Calculated properties

formula; system; method; incorporated Ag content x (atoms/f.u.)
chalcopyrite silver aluminum telluride; element: Ag; the filling of voids (r2SCAN); 4